Calculated properties

BaCu2Se2 [Pnma], (201) surface | DFT-r2SCAN | surface energy: 0.54 J/m²
TaV(110) surface [Cmmm] | DFT-r2SCAN | surface energy: 2.63 J/m²
HgZn15Si8O40(111) surface [P1] | DFT-r2SCAN (remark: may be polar) | surface energy: 1.04 J/m²
Dy5Zn3(001) surface [I4/mcm] | DFT-r2SCAN | surface energy: 1.19 J/m²
La2Ni3Ir(20-25) surface [R-3m], no spin | DFT-r2SCAN (remark: perhaps lowered by a distortion) | surface energy: 1.24 J/m²
Zr2VAl3(10-11) surface [R-3m] | DFT-PBEsol | surface energy: 1.97 J/m²
Cu2MgSnSe4(001) surface [I-42m] | DFT-r2SCAN | surface energy: 0.28 J/m²
Sm2ErGa2(201) surface [P4/mbm] | DFT-r2SCAN | surface energy: 1.16 J/m²
BaCuSeF [P4/nmm], (101) surface | DFT-r2SCAN | surface energy: 0.48 J/m²
chalcopyrite AuInTe2(101) surface | r²SCAN+rVV10 | surface energy: 0.43 J/m²
AlSiCN(120) surface [Pmn2_1] | DFT-r2SCAN | surface energy: 2.59 J/m²
LaTi7Ta8C16(01-3) surface [P-1] | DFT-r2SCAN | surface energy: 1.30 J/m²
ZrFeIr [Imma], (112) surface | DFT-r2SCAN | surface energy: 2.46 J/m²
NaInCl4(100) surface [C2/m] | r²SCAN+rVV10 | surface energy: 0.09 J/m²
K3Mo2Cl9 [P63/m], (10-10) surface | r²SCAN+U+rVV10 | surface energy: 0.16 J/m²
NdDy3(20-21) surface [P6_3/mmc] | r²SCAN+rVV10 | surface energy: 1.11 J/m²
ZrZn8Ge3Si4P16(100) surface [I-4] | DFT-r2SCAN | surface energy: 0.92 J/m²
Sc2Ti3Si4(101) surface [Pnma] | DFT-r2SCAN | surface energy: 1.78 J/m²
ZnSnBi2 [I-42d], (103) surface | r²SCAN+rVV10 | surface energy: 0.58 J/m²
Sc2ZrO [Cmmm], (100) surface | r²SCAN+rVV10 | surface energy: 1.48 J/m²
PrMg2Ni9 [R-3m], (01-12) surface | DFT-r2SCAN | surface energy: 1.89 J/m²
YAlC(130) surface [Cmcm] | DFT-r2SCAN | surface energy: 1.36 J/m²
Li2TlBr5(010) surface [Cm] | r²SCAN+rVV10 | surface energy: 0.22 J/m²
CaCoC2 [Amm2], (100) surface | DFT-r2SCAN | surface energy: 1.37 J/m²
In6Se7(10-2) surface [P2_1/m] | r²SCAN+rVV10 | surface energy: 0.41 J/m²
KP3O8(100) surface [Pnma] | DFT-r2SCAN | surface energy: 0.18 J/m²
Co3GaN(211) surface [Pm-3m] | DFT-r2SCAN | surface energy: 1.72 J/m²
Sc3Tl(211) surface [Pm-3m] | DFT-r2SCAN | surface energy: 1.35 J/m²
B2 ScPt(221) surface [Pm-3m] | DFT-r2SCAN | surface energy: 1.43 J/m²
orthorhombic Sr2Si(011) surface | DFT-r2SCAN | surface energy: 0.64 J/m²
Ca3Ag2Ga9(011) surface [Pmmn] | DFT-r2SCAN | surface energy: 0.88 J/m²
CrSe7F48(10-14) surface [R-3], no spin | r²SCAN+rVV10 | surface energy: 0.13 J/m²